Computed values

Formula  Symmetry  Case  Method  Remark  Electron effective mass m* [m0]  experimental value
ordered W$_{0.5}$Mo$_{0.5}$Se$_{2}$  Pmmn  +0.5% biaxial strain parallel to (010)  DFT-PBE  doubtful: the k-points may have missed a band edge, or a crossing of bands  0.75  -
ZnSnSi2O7  C2  -  DFT-PBEsol  -  0.38  -
Ti$_{3}$SnO$_{8}$  C2/m  +1.2% biaxial strain parallel to (001)  DFT-PBE  -  0.73  -
GaAl$_{4}$BN$_{6}$  P3m1  -  DFT-PBEsol  -  0.32  -
ordered Sc$_{0.625}$In$_{0.25}$Ga$_{0.125}$N  Cm  ε_[100] = +1.5%, uniaxial  LAK  -  0.48  -
barium zirconate (BaZrO$_{3}$)  I4/mcm  -  DFT (LDA)  -  0.50  -
ordered PbHf$_{0.5}$Ti$_{0.5}$O$_{3}$  P4mm  +1.6% biaxial strain parallel to (001)  DFT-PBEsol  doubtful  0.84  -
CdS  P3m1  -1.5% biaxial strain in the (0001) plane  DFT-r2SCAN  -  0.15  unstrained CdS (P63mc): electron mass 0.2 m_e (at Γ)